- Ta(NtBu)(NEt2)3 adsorbed on fluorinated β-Ga2O3(010), with 2.9 terminal F and 8.7 bridging F per nm², undissociated, 0.49 molecules/nm²: RPBE-D3//r2SCAN+rVV10 (remark: not checked against measurements; the surface is metastable, as it has a lower form) E_ads (negative for stable adsorption) -2.30 eV
- α-cristobalite SiO2 (101) with a trimethylsiloxy grafting density of 2.4 nm⁻² and a surface OH density of 2.4 nm⁻², C atom (in C2H2; bonded to H and C, and to C of the surface) of reacted C2H2 (turned into C3H5 (with CH3 from the slab, on Si)), surface coverage 0.61 nm⁻²: HSE06 ΔSCF on r2SCAN+rVV10 geometries (remark: not checked against measurements; one of several forms of this termination; other products may be lower) C 1s core-level shift (CLS) referenced to the C with H and C as bonded neighbors in isolated gas-phase C2H2 -2.10 eV
- interstitial H in a non-crystalline In-Ga-Zn mixed oxide (In:Ga:Zn = 3:1:1 by moles of metal), 168-atom supercell, sample 6: HSE06 + transition-state theory with r2SCAN prefactors (remark: a learned potential made the glass; the activation energy is too high, to judge by measurements) log10 D (cm²/s) at 100 °C, q = +1 -19.9, log10 D (cm²/s) at 200 °C, q = +1 -16.3, log10 D (cm²/s) at 300 °C, q = +1 -13.8, log10 D (cm²/s) at 400 °C, q = +1 -12.1
- the aqueous reaction NH2OH + SiF2(OH)(CH2SiH3) → SiH3(CH3) + SiF2(OH)(ONH2), undissociated molecules at 1 mol/L in pure water, no explicit solvent: PBE0-D3(BJ)/SMD//B3LYP-D4 (remark: checked against only a few measurements) free energy of reaction ΔG_r (T = 25 °C) -62.8 kJ mol⁻¹
- zincite (ZnO), Cu_Zn–N_O center, charge -1, spin 1/2, about C3v symmetry, nucleus: Cu with 1 N at 1.87 Å and 3 O at 2.04 Å, part of the defect and with the most spin: HSE integrated spin magnetization in the atom's Voronoi volume 0.697 electrons, integrated s spin density inside the atomic PAW sphere 0.014 electrons, PAW-sphere p spin population of the atom 0.019 electrons, atomic d spin population ρ_d (PAW sphere) 0.631 electrons
- clean (0001) face of α-phase Al2O3, band of the rock of CH3 bonded to Si (the higher in wavenumber of 2 such; 2 modes per cell) at the reacting site after the step SiMe2(NMe2)2 → SiMe2(NMe2)* + NMe2*, simulation cell of 1.4 nm²: GGA-PBEsol (remark: not checked against measurements; other bonds also changed, which the equation doesn't show; the product may have lower forms; rough, from few k-points) infrared band strength per cell, summed over the two in-plane axes 160 km/mol
- a single Pt adatom on hydroxylated monoclinic HfO2(-111), with 2.3 terminal OH and 2.3 bridging OH per nm², unreacted with the surface: HSE06+D3(BJ)//r2SCAN+rVV10 (remark: the same calculation in r2SCAN+rVV10 missed its lab check) binding energy relative to the free atom (positive = bound) 3.52 eV
- tetragonal SrTiO3, Mn_Ti center, charge -1, spin 2, about C1 symmetry, nucleus: Ti with 6 O at 1.83 to 2.04 Å, 3.91 Å from the atom with the most spin: PBEsol on HSE06 geometries (remark: not checked against measurements; some of the distortion may be the host's own) ⁴⁷Ti quadrupolar coupling constant -26.3 MHz
- Si(100)-(2×1), with one OH and one H on each dimer, and every OH on the same side of the row, recoil ejection of Si from the surface, kick along the outward normal to the Si atom, which has 4 Si-Si bonds to the surface and lies 3.26 Å below the highest atom, 1.18 nm² cell at 0 K: r2SCAN molecular dynamics (remark: not checked against measurements) outward kinetic energy of the emitted silicon atom far from the surface, estimated for a recoil of 14.11 eV 1.22 eV, outward kinetic energy of the emitted silicon atom far from the surface, estimated for a recoil of 16.16 eV 3.47 eV
- amorphous multicomponent oxide with In, Ga and Zn cations in a mole ratio of 1:1:4, O atom (bonded to 1 In and 3 Zn at 1.95 to 2.48 Å), melt-quench model no. 6, without defects: LAK on r2SCAN geometries (remark: such values missed their lab check; a learned potential made the glass) ¹⁷O NMR quadrupolar coupling parameter C_Q -1.80 MHz
- slab model of the orthorhombic Pca21 Hf0.5Zr0.5O2 (100) surface (free-standing, 6 cation layers), c the polar axis, planes alternately Hf and Zr, 1×2 in-plane supercell, bare, 2 Hf replaced by In and 1 missing O per 51 Å² cell, dopants in the middle layers: r2SCAN on r2SCAN+rVV10 geometries (remark: not checked against measurements; the doped film is only metastable; includes a rearrangement of a face) dopant solution energy per In atom, bixbyite In2O3 consumed and monoclinic HfO2 released 0.781 eV per In
- reaction HfCp2Cl2* + SiI3* → HfCp2Cl* + SiClI3* on Si-terminated HfSi(210) (axes b < c < a): RPBE//rev-vdW-DF2 (remark: an adsorbate has partly split; only an estimate, as no saddle converged) ΔE‡ from the separately adsorbed reactants 1.71 eV
- rhombohedral BaTiO3, Zn_i center: DD-RSH-CAM (remark: a lower state may be missing; this method missed its lab check on levels) PL FWHM (300 K, hole capture, initial charge +1) 0.76 eV
- amorphous multicomponent oxide with In, Ga and Zn cations in a mole ratio of 1:4:1, Ga atom (bonded to 4 O; 3.90 Å from the defect) at interstitial H (charge -1; as a hydroxyl; nearest metals Ga at 2.5 Å, Ga at 2.6 Å, In at 2.8 Å, Ga at 2.8 Å and Ga at 3.6 Å): r²SCAN (remark: not checked against measurements; a learned potential made the glass; metals trap two of the electrons, and in HSE06 such forms are almost never as stable as charge +1; without the cell's charged background, about 0.2 eV higher per unit of positive charge; with the core hole its sign may differ) Ga 1s binding energy shift in the initial-state approximation, relative to the Ga mean in the pristine film -0.28 eV, change in the atom's initial-state Ga 1s binding energy on introducing the defect -0.13 eV
- InAlP2 (P-4m2) with Sn on 12.5% of the Al sites (1.4×10²¹ cm⁻³), ordered alloy, periodic array of neutral dopants, at the undoped r2SCAN lattice, no spin-orbit coupling: TASK on r2SCAN geometries (remark: not checked against measurements; its carriers are neither clearly free nor bound) percentage contribution of tin to the conduction band minimum (CBM) 5.2 %, CBM exchange splitting ΔE_ex (minority − majority) 0.044 eV
- ordered Ga0.5Al0.5Sb [P-4m2, #115], Ir_Al center, atomically ordered alloy: HSE d_NN(Ir–Sb) at q = +1 2.55 Å, Ir dopant offset from the lattice site at q = +1 0.04 Å, d_NN(Ir–Sb) at q = 0 2.54 Å, Ir dopant offset from the lattice site at q = 0 0.24 Å, d_NN(Ir–Sb) at q = -1 2.53 Å, Ir dopant offset from the lattice site at q = -1 0.19 Å
- 4H-SiC [P6_3mc, #186], C_i–C_i center, 4H polytype, charge +1, Cs symmetry, local vibrational mode: the 3rd highest of 4, shared by the defect's C and C: r²SCAN fractional contribution to the mode's kinetic energy from the defect's other carbon atom 0.48, fraction of the mode's kinetic energy on one of the two C atoms of the defect 0.21, E_kin(atom)/E_kin(mode) for one C at 1.43 Å from the defect C 0.15, E_kin(atom)/E_kin(mode) for one C at 1.39 Å from the defect C 0.12, angle between the c axis and the displacement of the other of the two C atoms in the defect 46 deg
- bare Ru(0001) surface, band of the antisymmetric W-F stretch of F bonded to Ru and W (one mode per cell) at the reacting site after the step WF5* → WF4* + F* (earlier: WF6 dissociates at its bond to F), simulation cell of 1.0 nm²: GGA-PBEsol (remark: not checked against measurements; the product may have lower forms) IR intensity per cell from the dynamic dipole normal to the surface 0.1 km/mol
- θ-TaN(0001), with a full layer of NH in the places of the next N, band of the bend of NH bonded to three Ta (mixed with the symmetric Ta-N stretch of NH bonded to three Ta; the 2nd highest in wavenumber of 3 such; 10 modes per cell), 0.9 nm² cell: rev-vdW-DF2 (remark: not checked against measurements; an idealized termination) IR intensity per cell from the dynamic dipole normal to the surface 0.0 km/mol
- wurtzite-type ZnO with sodium substituted on 8.33% and indium on 8.33% of the cation sites, stress-free, single Zn40Na4In4O48 special quasirandom structure, collective polarization reversal through the hexagonal-BN-like intermediate: GGA-PBEsol (remark: the same calculation in r2SCAN+rVV10 missed its lab check; real films switch at far lower fields) forward-switching intrinsic E_c, from the steepest gradient of the energy–polarization path 13.1 MV/cm, intrinsic switching field from the maximum slope of the energy path, backward 11.1 MV/cm
- interstitial O in amorphous Ga-Zn oxide (Ga:Zn = 1:1), at a site where it rests at charge 0 as a peroxide ion, with O bonded to Ga at 1.93 Å, Zn at 2.02 Å, and O bonded to Zn at 1.96 Å, Zn at 1.96 Å: r²SCAN (remark: a learned potential made the glass; not checked against measurements, and a related check on crystals missed; a single hole may be bound too weakly; one site in one model; may include the glass's own relaxation) (0/-1) thermodynamic transition level below the conduction band edge 1.22 eV, (-1/-2) thermodynamic transition level below the conduction band edge 1.19 eV, (0/-1) thermodynamic transition level above the valence band edge 0.68 eV, (-1/-2) thermodynamic transition level above the valence band edge 0.70 eV
- gas-phase oxidative addition of SiH2Cl2 to Ru(dmbd)(CO)2 to give Ru(SiH2Cl)(dmbd)Cl(CO)2, dmbd: 2,3-dimethylbutadiene: ωB97X-D3(BJ) product Mayer bond order for the broken silicon–chlorine bond 0.10
- amorphous InGaO_x (In/Ga = 1/1), O atom (bonded to 2 In and 1 Ga; 2.66 Å from the defect) at an O vacancy with one H 2.5 Å away (charge -1; as H on metal; the missing O was bonded to 3 In; the metals nearest to the vacant site are In at 1.6 Å, In at 1.9 Å, In at 2.2 Å, Ga at 3.2 Å and In at 3.5 Å): LAK on r2SCAN geometries (remark: such values missed their lab check; a learned potential made the glass; metals trap two of the electrons, and in HSE06 such forms are almost never as stable as charge +1) ¹⁷O NMR quadrupolar coupling parameter C_Q 4.78 MHz
- single Hf adatom at a triangular-microfacet step edge (B step) on the (111) face of Pd: transition-state theory on r2SCAN+rVV10 with PBEsol's prefactor (remark: this method missed its lab check on barriers; the adatom is metastable, as it's lower once it enters or rearranges the surface; the slab's magnetism may be an artefact) downhill hop rate across the step edge, per path, 25 °C 1.9e-12 s⁻¹, downhill hop rate across the step edge, per path, 100 °C 1.1e-07 s⁻¹, downhill hop rate across the step edge, per path, 250 °C 0.032 s⁻¹, downhill hop rate across the step edge, per path, 400 °C 33 s⁻¹
- a single Ag adatom on Mo(110) under 3% of biaxial tension: RPBE (remark: not checked against measurements) activation energy for adatom hopping along the easiest direction 0.141 eV
- N on O's site near the interface of amorphous Al2O3 on amorphous InGa3Zn2O8, 6.3 Å into the amorphous InGa3Zn2O8 from interface 1, at a site bonded to 1 Ga + 2 In + 1 Zn: HSE (remark: one site in one model; includes a wider rearrangement of the stack; a lower state of another sort isn't counted; not converged with the cell's size; an unsure charge correction; its depth differs with its charge; this method missed its lab check) U_eff (q = +3) 0.93 eV
- NbAl3 [I4/mmm], Y on Nb's site: optB86b-vdW on r2SCAN geometries (remark: not checked against measurements) solution energy of Y relative to bulk Y and bulk Nb 1.08 eV
- gas-phase oxidative addition of HBr to RhCl3 to form RhHBrCl3: PW6B95-D3(BJ)//ωB97X-D3(BJ) (remark: the same calculation in ωB97M-V missed its lab check on transition metals' reaction enthalpies; a ground state's spin is unsure; a species has a lower, rearranged form) ΔH_rxn at 298 K 16.6 kJ mol⁻¹
- the reaction CCHCHCHO* + O* → CCHCHCO* + OH* on Pt(111): r2SCAN+rVV10//rev-vdW-DF2 (remark: the same calculation in rev-vdW-DF2 missed its lab check) ΔE‡ from the separately adsorbed reactants 1.39 eV
- Nd-doped polar orthorhombic ZrO2 (Pca2₁) with Nd on 6.25% of cation sites and charge-compensating vacancies on 1.56% of O sites, 0% biaxially strained (111) film, disorder represented by a single Zr30Nd2O63 SQS, concerted polarization flip along the tetragonal pathway: HSE06 on r2SCAN+rVV10 geometries (remark: not checked against measurements) energy barrier to polarisation reversal, ΔE_b 37.7 meV per formula unit
- bare Nb(110), ordered monolayer of the thiol C4H10S (R-SH → RS* + ½ H2, R = butyl), 5.21 molecules per nm², 2 per cell: rev-vdW-DF2 (remark: not checked against measurements) reaction energy per molecule relative to the uncoated surface and gas-phase molecules (negative = favorable) -2.82 eV, grafting energy per unit area from the vapour onto the ungrafted surface (negative = favourable) -14.7 eV/nm², substrate work function before coating 4.71 eV
- outward diffusive transport of O at the mixed Si–Ti termination of Ti5Si3(0001), O_sub → O_ads at 2.1 atoms nm⁻², minimum-energy sites, subsurface site taken within the first 2.15 Å: rev-vdW-DF2 + harmonic transition-state theory (remark: not checked against measurements) log₁₀ k (T = 200 °C, k in s⁻¹) -3.2, log₁₀ k (T = 300 °C, k in s⁻¹) -0.4, log₁₀ k (T = 400 °C, k in s⁻¹) 1.5